First-principles data

BaB2C2 [P4/mbm]
functional: DFT-r2SCAN
imaginary part of the interband dielectric function at 0.5 eV: 5.4
imaginary part of the interband dielectric function at 0.75 eV: 7.3
imaginary part of the interband dielectric function at 1 eV: 12
imaginary part of the interband dielectric function at 1.25 eV: 13
imaginary part of the interband dielectric function at 1.5 eV: 9.3
imaginary part of the interband dielectric function at 2 eV: 4.3

orthorhombic Au5Pt5Sr2 [Pmmm]
functional: DFT-r2SCAN
imaginary part of the interband dielectric function at 3 eV: 11
imaginary part of the interband dielectric function at 5 eV: 4.7

orthorhombic Ca2Rh2Zn [Immm]
functional: DFT-r2SCAN
imaginary part of the interband dielectric function at 0.5 eV: 36
imaginary part of the interband dielectric function at 0.75 eV: 27
imaginary part of the interband dielectric function at 1 eV: 17
imaginary part of the interband dielectric function at 1.25 eV: 23
imaginary part of the interband dielectric function at 1.5 eV: 16
imaginary part of the interband dielectric function at 2 eV: 13

orthorhombic BaLaPt10 [Pmmm]
functional: DFT-r2SCAN
imaginary part of the interband dielectric function at 3 eV: 13
imaginary part of the interband dielectric function at 5 eV: 6.9

CaYSi3 [Cmcm]
functional: DFT-r2SCAN
imaginary part of the interband dielectric function at 3 eV: 12
imaginary part of the interband dielectric function at 5 eV: 7.9

orthorhombic CePt [Cmcm]
functional: DFT-r2SCAN
imaginary part of the interband dielectric function at 3 eV: 17
imaginary part of the interband dielectric function at 5 eV: 10

orthorhombic Al9Sr3Zn2 [Immm]
functional: DFT-r2SCAN
imaginary part of the interband dielectric function at 3 eV: 17
imaginary part of the interband dielectric function at 5 eV: 3.8

orthorhombic MoSiZr [Pnma]
functional: DFT-r2SCAN
imaginary part of the interband dielectric function at 0.5 eV: 70
imaginary part of the interband dielectric function at 0.75 eV: 43
imaginary part of the interband dielectric function at 1 eV: 33
imaginary part of the interband dielectric function at 1.25 eV: 26
imaginary part of the interband dielectric function at 1.5 eV: 24
imaginary part of the interband dielectric function at 2 eV: 24

orthorhombic BiCsTl2 [Pmmn]
functional: r2SCAN+rVV10
imaginary part of the interband dielectric function at 3 eV: 18
imaginary part of the interband dielectric function at 5 eV: 2.9

La4Rh2Au5 [P2/m]
functional: DFT-r2SCAN
imaginary part of the interband dielectric function at 0.5 eV: 68
imaginary part of the interband dielectric function at 0.75 eV: 40
imaginary part of the interband dielectric function at 1 eV: 32
imaginary part of the interband dielectric function at 1.25 eV: 26
imaginary part of the interband dielectric function at 1.5 eV: 21
imaginary part of the interband dielectric function at 2 eV: 16

monoclinic As2Sb3Sc6Te [C2/m]
functional: DFT-r2SCAN
imaginary part of the interband dielectric function at 0.5 eV: 2.2
imaginary part of the interband dielectric function at 0.75 eV: 6.3
imaginary part of the interband dielectric function at 1 eV: 10
imaginary part of the interband dielectric function at 1.25 eV: 12
imaginary part of the interband dielectric function at 1.5 eV: 12
imaginary part of the interband dielectric function at 2 eV: 12

Sc2Ag2Al [Cmmm]
functional: DFT-r2SCAN
imaginary part of the interband dielectric function at 3 eV: 8.5
imaginary part of the interband dielectric function at 5 eV: 8.8